Computed values

r2SCAN gives a (101)-oriented surface of Nb5Ga3 intermetallic (I4/mcm) (11.3 Å thin film) a surface energy of 2.3 J/m².

HSE06 predicts that the point defect Sn_Ga (site 3 of 3) in Sr2IrPt3Ga4 intermetallic (C222) (1-in-12 replacement) (remark: doubtful: it includes the strain energy of another functional's geometry) has a substitution energy of 0.5 eV.

HSE06 gives the point defect V_O^0 (site 2 of 2) in scandium zinc bismuth oxide ScZn2BiO6 (R3) (40-atom cell, μ_i = μ_i(pure element)) (remark: doubtful: it includes the strain energy of another functional's geometry) a formation energy of 2.3 eV.

r2SCAN gives the point defect V_K^0 in KIn2ClBr2 (I4/mmm) (30-atom cell, μ_i = μ_i(pure element)) a formation energy of 3.2 eV.

r2SCAN+SOC predicts that the point defect La_Y in YRu2CP (C2/c) (1-in-6 replacement) (remark: doubtful: it includes the strain energy of another functional's geometry) has a substitution energy of 0.4 eV.

PBEsol gives the point defect Ir_Fe^0 in Sc2Fe3Ir intermetallic (R-3m) (24-atom cell, μ_i = μ_i(pure element)) a formation energy of -0.7 eV.

r2SCAN gives a (100)-oriented surface of RbIO3 (Pmn21) (12.6 Å thin film) an ionization potential of 6.3 eV.

optB88-vdW gives the point defect V_O^0 (site 5 of 8) in Sc2GeO5 (C2/c) (48-atom cell, μ_i = μ_i(pure element)) (remark: doubtful: it includes the strain energy of another functional's geometry) a formation energy of 4.2 eV.

r2SCAN+SOC predicts that a (11-20)-oriented surface of sodium zirconium sulfide NaZrS2 (R-3m) (3.6 Å thin film) has a work function of 3.4 eV.

AM05 predicts that the point defect V_Ba^0 (next to 3 S and 3 Se) in Ba4SSe3 (R-3m) (32-atom cell, μ_i = μ_i(pure element)) (remark: doubtful: it includes the strain energy of another functional's geometry) has a formation energy of 6.8 eV.

HSE06 predicts that the point defect Ta_Zr in FeB-type ZrGe (1-in-16 replacement) has a substitution energy of 1.6 eV.

PBEsol gives the yttrium boride YB (Cmcm) a density of states within about 0.4 eV of the Fermi level of 0.668 states/eV per atom.